When HgLi2S2 (space group C2/m) is calculated with r2SCAN + spin-orbit coupling, the magnitude of the valence-band spin splitting is 0.00 meV, the spin-splitting coefficient α_VB is 0.00 eV Å, the energy separation of the spin-split conduction bands is 0.00 meV and the spin-splitting strength α in the conduction band is 0.00 eV Å.
We ran r2SCAN + spin-orbit coupling on Ga2La4O9 cuspidine and found that its magnitude of the valence-band spin splitting is 0.00 meV, its spin-splitting coefficient α_VB is 0.00 eV Å, its energy separation of the spin-split conduction bands is 0.00 meV and its spin-splitting strength α in the conduction band is 0.00 eV Å.
We ran r2SCAN + spin-orbit coupling on ZnLaCsTe3 (space group Cmcm) and found that its magnitude of the valence-band spin splitting is 0.00 meV, its spin-splitting coefficient α_VB is 0.00 eV Å, its energy separation of the spin-split conduction bands is 0.00 meV and its spin-splitting strength α in the conduction band is 0.00 eV Å.
When LiAgSrCl4 (space group Imma) is calculated with r2SCAN + spin-orbit coupling, the magnitude of the valence-band spin splitting is 0.00 meV, the spin-splitting coefficient α_VB is 0.00 eV Å, the energy separation of the spin-split conduction bands is 0.00 meV and the spin-splitting strength α in the conduction band is 0.00 eV Å.
When (NH4)2Zn(H2P2O7)2·2H2O (space group P-1) is calculated with r2SCAN + spin-orbit coupling, the magnitude of the valence-band spin splitting is 0.00 meV, the spin-splitting coefficient α_VB is 0.00 eV Å, the energy separation of the spin-split conduction bands is 0.00 meV and the spin-splitting strength α in the conduction band is 0.00 eV Å.
When In2Sr3O6 (space group I4/mmm) is calculated with r2SCAN + spin-orbit coupling, the magnitude of the valence-band spin splitting is 0.00 meV, the spin-splitting coefficient α_VB is 0.00 eV Å, the energy separation of the spin-split conduction bands is 0.00 meV and the spin-splitting strength α in the conduction band is 0.00 eV Å.
We ran r2SCAN + spin-orbit coupling on PbNa3K3Cl8 (space group R-3m) and found that its magnitude of the valence-band spin splitting is 0.00 meV, its spin-splitting coefficient α_VB is 0.00 eV Å, its energy separation of the spin-split conduction bands is 0.00 meV and its spin-splitting strength α in the conduction band is 0.00 eV Å.
We ran r2SCAN + spin-orbit coupling on C15H13ClO5 (space group P-1) and found that its magnitude of the valence-band spin splitting is 0.00 meV, its spin-splitting coefficient α_VB is 0.00 eV Å, its energy separation of the spin-split conduction bands is 0.00 meV and its spin-splitting strength α in the conduction band is 0.00 eV Å.